Simulation summary

compound & symmetry & system & theory & remark & formation energy [eV] \\
\hline
intermetallic Mg$_{4}$CuGa & C2/c & neutral copper-on-gallium antisite, 24-atom supercell, referenced to the pure elements & DFT-LDA & doubtful: it includes the strain energy of another functional's geometry & 0.69 \\
intermetallic Y$_{4}$Ir$_{4}$Ga & C2/m & neutral iridium interstitial, 27-atom supercell, referenced to the pure elements & TM & doubtful: it includes the strain energy of another functional's geometry & 1.18 \\
HMnCl$_{3}$ & P$\bar{1}$ & neutral manganese monovacancy, 30-atom supercell, referenced to the pure elements & DFT-LDA & not the ground state; doubtful: it includes the strain energy of another functional's geometry & 0.91 \\
Mg3In2SnO8 & Cm & neutral Li interstitial, 28-atom cell, from the pure elements & HSE06 hybrid DFT & doubtful: it includes the strain energy of another functional's geometry & 0.30 \\
lanthanum indium telluride La$_{4}$InTe$_{3}$ & I4/mmm & neutral tellurium monovacancy (site 1 of 2), 32-atom supercell, referenced to the pure elements & r2SCAN+D3(BJ) & - & 4.83 \\
tungstic oxide (WO$_{3}$) & P$\bar{4}$2$_{1}$m & neutral tungsten monovacancy, 32-atom supercell, W-rich conditions & r2SCAN meta-GGA & - & 13.72 \\
Ca2Rh3Zn & R-3m & neutral Zn vacancy, 24-atom cell, from the pure elements & DFT (PBEsol) & - & 2.39 \\
Ag2GaAlO4 & I-4 & neutral H interstitial, 32-atom cell, from the pure elements & HSE06 hybrid DFT & doubtful: it includes the strain energy of another functional's geometry & 0.78 \\
intermetallic Cs$_{2}$Ga$_{3}$ & Fmmm & neutral gallium monovacancy (4-fold site), 30-atom supercell, Cs-rich conditions & HSE06 hybrid DFT & doubtful: it includes the strain energy of another functional's geometry & 1.22 \\
palladium gallium germanide Pd$_{4}$Ga$_{3}$Ge & R3 & neutral germanium monovacancy, 32-atom supercell, referenced to the pure elements & r2SCAN meta-GGA & - & 1.04 \\
CrTi2ZrN4 & I4/mmm & neutral Zr vacancy, 32-atom cell, from the pure elements & MACE-MPA-0 (machine-learned potential) & - & 3.37 \\
intermetallic Ta$_{3}$In & Pm$\bar{3}$n & neutral indium-on-tantalum antisite, 32-atom supercell, Ta-rich conditions & DFT (PBEsol) & - & -0.36 \\
BaAgAuSnSe$_{4}$ & C2 & neutral tin monovacancy, 32-atom supercell, referenced to the pure elements & r2SCAN meta-GGA & - & 4.24 \\
lithium calcium nitride LiCaN & P4$_{2}$/mmc & neutral nitrogen monovacancy, 24-atom supercell, referenced to the pure elements & MACE-MPA-0+D3(BJ) (machine-learned potential) & - & 2.96 \\
intermetallic LaPdAl$_{11}$ & P$\bar{1}$ & neutral oxygen at an interstitial site, 26-atom supercell, referenced to the pure elements & OFR2 & doubtful: it includes the strain energy of another functional's geometry & -3.94 \\
intermetallic NiAu$_{7}$ & Fm$\bar{3}$m & neutral nickel monovacancy, 32-atom supercell, Ni-rich conditions & rMS-RPBEl & doubtful: it includes the strain energy of another functional's geometry & 0.11 \\
Ni2Al9 & P21/c & neutral Ni vacancy, 44-atom cell, Al-rich & SG4 & doubtful: it includes the strain energy of another functional's geometry & 0.63 \\
Ca2TiO4 & Fddd & neutral Ti-on-Ca antisite, 28-atom cell, from the pure elements & HSE06 hybrid DFT & - & 2.16 \\
strontium magnesium palladium antimonide Sr$_{2}$MgPd$_{4}$Sb$_{3}$ & P$\bar{4}$m2 & neutral palladium monovacancy (site 1 of 3), 30-atom supercell, referenced to the pure elements & HSE06 hybrid DFT & doubtful: it includes the strain energy of another functional's geometry & 1.59 \\
CdZn$_{4}$Se$_{2}$Te$_{3}$ & Cm & neutral zinc monovacancy (site 3 of 4), 30-atom supercell, referenced to the pure elements & DFT-LDA & doubtful: it includes the strain energy of another functional's geometry & 2.45 \\
Ir2PtNiAl4 & P4mm & neutral Al vacancy (next to 6 Al, 4 Ir and 4 Pt), 32-atom cell, from the pure elements & DFT-LDA & doubtful: it includes the strain energy of another functional's geometry & 2.34 \\
intermetallic HfTi$_{3}$Zn$_{8}$ & P3m1 & neutral zinc monovacancy (site 3 of 4), 36-atom supercell, referenced to the pure elements & vdW-DF2 & doubtful: it includes the strain energy of another functional's geometry & 0.52 \\
MgMnBi$_{2}$S$_{4}$Cl$_{2}$ & C2/m & neutral hydrogen at an interstitial site, 30-atom supercell, referenced to the pure elements & r2SCAN+rVV10 & not the ground state; doubtful: it includes the strain energy of another functional's geometry & 1.57 \\
zirconium chromium germanide ZrCr$_{6}$Ge$_{6}$ & P6/mmm & neutral germanium monovacancy (site 1 of 3), 39-atom supercell, referenced to the pure elements & r2SCAN+rVV10 & - & 2.73 \\
Li$_{4}$Mg$_{2}$SiGe & Cmm2 & neutral magnesium monovacancy (site 3 of 3), 32-atom supercell, referenced to the pure elements & r2SCAN+D3(BJ)-ATM & doubtful & 0.52 \\
Ti$_{2}$SiAs$_{3}$ & P$\bar{4}$m2 & neutral arsenic monovacancy (8-fold site), 48-atom supercell, referenced to the pure elements & OFR2 & doubtful: it includes the strain energy of another functional's geometry & 1.48 \\
Cd$_{3}$Hg$_{3}$SeTe$_{5}$ & Pmm2 & neutral cadmium monovacancy (site 1 of 3), 24-atom supercell, referenced to the pure elements & SOGGA11 & doubtful: it includes the strain energy of another functional's geometry & 2.80 \\
strontium iron nitride Sr$_{3}$FeN$_{3}$ & P6$_{3}$/m & neutral nitrogen monovacancy, 28-atom supercell, referenced to the pure elements & HSE06 hybrid DFT & doubtful: it includes the strain energy of another functional's geometry & 1.53 \\
In$_{3}$Al$_{5}$N$_{7}$P & P3m1 & neutral indium-on-aluminum antisite (site 5 of 5), 48-atom supercell, referenced to the pure elements & DFT (PBEsol) & - & 1.84 \\
calcium copper silicide Ca$_{3}$Cu$_{4}$Si$_{2}$ & C2/m & neutral calcium monovacancy (13-fold site), 27-atom supercell, referenced to the pure elements & r2SCAN meta-GGA & - & 2.51 \\
TaW$_{2}$CN$_{2}$ & P3m1 & neutral tungsten monovacancy (next to 6 N), 24-atom supercell, referenced to the pure elements & r2SCAN meta-GGA & - & 0.06 \\
Ti2WAl & P4/mmm & neutral W-on-Ti antisite, 32-atom cell, from the pure elements & r2SCAN meta-GGA & - & 0.51 \\